Calculated properties

## (-111) surface of monoclinic HfO2, originally clean, then Cl-substituted (O replaced by 2 Cl, 0.8 per nm²), recoil ejection of HfCl from the surface, single trajectory, E_recoil = 19.76 eV, HfCl with its bridging ligands kicked collectively along the outward normal, 6 Hf–O + 1 Cl–Hf bonds to the surface, Hf depth 2.45 Å below the top atom, cell area 1.31 nm², 0 K, leaving fragment = kicked atoms + ligands still attached − any lost
r²SCAN molecular dynamics results
restoring force on the departing fragment at 115.48 fs: 3.24 eV/Å
restoring force on the departing fragment at 136.21 fs: 1.54 eV/Å
restoring force on the departing fragment at 161.86 fs: 3.33 eV/Å
restoring force on the departing fragment at 194.52 fs: 1.25 eV/Å
restoring force on the departing fragment at 226.91 fs: -0.60 eV/Å
restoring force on the departing fragment at 256.91 fs: -0.80 eV/Å

## amorphous SiO2 with surface densities of 2.1 OSi(CH3)3 per nm² and 2.1 OH per nm², recoil ejection of Si(OH)2 from the surface, one trajectory at 0 K in a 1.45 nm² cell, Si(OH)2 recoiling as a unit along the outward normal with 17.43 eV, with 2 Si-O bonds to the surface and Si 4.83 Å under the highest atom, departing fragment: kicked atoms with clinging ligands, less any broken away
r²SCAN molecular dynamics results
remark: may be off, as the trajectory didn't conserve energy well; a learned potential made the glass
restoring force on the departing fragment at 7.37 fs: 6.29 eV/Å
restoring force on the departing fragment at 14.98 fs: 7.95 eV/Å
restoring force on the departing fragment at 24.79 fs: 7.89 eV/Å
restoring force on the departing fragment at 35.83 fs: 1.88 eV/Å
restoring force on the departing fragment at 49.29 fs: 3.70 eV/Å
restoring force on the departing fragment at 65.87 fs: 1.52 eV/Å